{"compound": "Al2B4As3PSb2", "space_group": "No. 8", "method": "PBEsol", "hole effective mass mh* harmonically averaged over directions [m0]": 0.256, "arithmetic mean of the Voigt and Reuss shear moduli [GPa]": 69.29, "polycrystalline Young's modulus (Hill) [GPa]": 168.4, "maximum phonon frequency at Γ (simulation cell) [1/cm]": 673.8, "excess enthalpy over a mechanical mixture of P3m1 AlB2P2Sb and P3m1 AlB2As2Sb [meV per atom]": -21.59, "Poisson's ratio νH in the Hill approximation": 0.215}